r2SCAN run on (100) antiperovskite Ni₃InN surface, top layer NiIn, then Ni₂N finished: work function = 4.40 eV
r2SCAN run on (100) C15 ZrW₂ surface, top layer 2 W, then Zr finished: work function = 4.05 eV
r2SCAN run on (110) tetragonal Ca₅Ag₂Ga surface [I4/mcm, #140], top layer Ag, then Ca₄Ag₂ finished: work function = 3.30 eV
r2SCAN run on (010) orthorhombic AgCuNi₂F₈ surface [Cmmm, #65], top layer F, then F and AgCuNi₂F₄ finished: work function = 7.47 eV
r2SCAN run on (110) C15 GdIr₂ surface, top layer GdIr, then Ir finished: work function = 3.50 eV
r2SCAN run on (110) tetragonal Cu₂InO₄ surface [I4₁/a, #88], top layer O, then 2 Cu finished: work function = 5.94 eV
r2SCAN run on Cu3Sn [Pm-3m], (111) surface, ending in Cu3Sn over Cu3Sn finished: work function = 4.62 eV
r2SCAN run on YMn6Ge6 [P6/mmm], (0001) surface, ending in half a plane of Ge over Ge finished: work function = 5.01 eV
r2SCAN run on B2 ScAg [Pm-3m], (111) surface, ending in Sc over Ag finished: work function = 2.83 eV
r²SCAN+rVV10 run on Sn4Te3Se [Cmmm], (110) surface, ending in half a plane of Sn over TeSe finished: work function = 3.95 eV
r2SCAN run on (101) tetragonal BaNi₂P₄ surface, top layer a half-occupied layer of Ba, then NiP finished: work function = 2.62 eV
r2SCAN run on (0001) hexagonal ErMgPd surface [P6̄2m, #189], top layer Er₃Pd, then Mg₃Pd₂ finished: work function = 3.20 eV
r2SCAN run on (101) orthorhombic MnFeCuGe₂ surface [Pmma, #51], top layer Ge, then Fe finished: work function = 4.36 eV
r²SCAN+rVV10 run on Sc5SiTe5 [C2/m], (20-1) surface, ending in Sc over 3 Te finished: work function = 4.13 eV
r2SCAN run on Ni3Sn [Pmmn], (001) surface, ending in Sn over Ni finished: work function = 4.70 eV
r2SCAN run on Mg2Pt [I4/mcm], (100) surface, ending in Pt over Mg finished: work function = 4.46 eV
r2SCAN run on (001) tetragonal ZrRh₂Pt surface [P4/mmm, #123], top layer 2 Rh, then ZrPt finished: work function = 4.70 eV
r2SCAN run on (001) tetragonal Pt₂CuAl surface [P4/mmm, #123], top layer 2 Pt, then CuAl finished: work function = 5.40 eV
r2SCAN run on ThIr2Si2 [P4/nmm], (001) surface, ending in Th over Ir finished: work function = 2.87 eV
r2SCAN run on Bi5Fe2O12 [C2/m], (100) surface, ending in Bi over Bi and 2 O finished: work function = 4.36 eV
r2SCAN run on Li4Ce3Ge4 [Immm], (100) surface, ending in Li4Ce3Ge4 over Li4Ce3Ge4 finished: work function = 3.03 eV
r2SCAN run on (0001) hexagonal UPtAl surface [P6̄2m, #189], top layer U₃Pt, then Pt₂Al₃ finished: work function = 3.18 eV
r2SCAN run on (001) orthorhombic MoRu₃ surface [Pmmn, #59], top layer 2 Ru, then MoRu finished: work function = 4.68 eV
r2SCAN run on (100) cubic holmium dihydride surface [Fm3̄m, #225], top layer Ho, then 2 H finished: work function = 3.91 eV